DFT results

Task: estimate the DD-PBE0 on HSE06 geometries result for Pd on Ga's site in wurtzite GaN (P63mc) (charge 0, spin 3/2, about C3v symmetry, nucleus: Ga with 4 N at 1.95 to 1.96 Å, 5.18 Å from the atom with the most spin).
Answer: CQ(⁶⁹Ga) 3.40 MHz and site spin magnetisation (Voronoi-cell integration) 0.001 electrons